First-principles data

We ran r²SCAN+SOC on intermetallic NbPt<sub>12</sub>Zn<sub>3</sub> in P4/mmm, tetragonal and found that its near-Fermi-level density of states (DOS, window half-width ≈ 0.4 eV) is 0.644 states/eV per atom.